Q: What does rev-vdW-DF2//r2SCAN+rVV10 give for the reaction [C4H9S]* + MoO2(acac)2 → acac* + [C4H9S]MoO2(acac) (MoO2(acac)2 = bis(acetylacetonato)dioxomolybdenum) at a full inhibitor layer of butanethiol (bound by BuSH → C4H9S* + ½ H2; 5.9 per nm²), less one molecule per cell, on pristine Mo(110) (1.54 nm² surface unit cell) (remark: not checked against measurements; the separated products may be too high)?
A: The net reaction energy with reactants and products at infinite separation is 1.31 eV.

Task: estimate the rev-vdW-DF2 result for the surface reaction CH2C(CH2)CH2O(ads) → tmm(ads) + O(ads) on Ru(10-15) (tmm: trimethylenemethane) (remark: not checked against measurements).
Answer: ΔE_rxn (species adsorbed separately) -1.19 eV